optB88-vdW on rev-vdW-DF2 geometries run on clean Ni(111), ordered monolayer of the thiol C8H18S (R-SH → RS* + ½ H2, R = octyl), 1-molecule cell, 4.81 molecules/nm² (remark: not checked against measurements; uncertain by about 0.2 μB) finished: spin moment of the ferromagnetic slab after coating minus that before = -0.4 μB per molecule
optB88-vdW on rev-vdW-DF2 geometries run on bare Co(0001), ordered monolayer of the thiol C11H25NS (R-SH → RS* + ½ H2, R = 11-aminoundecyl), 4.76 molecules per nm², 1 per cell (remark: not checked against measurements; uncertain by about 0.2 μB) finished: spin moment of the ferromagnetic slab after coating minus that before = -0.7 μB per molecule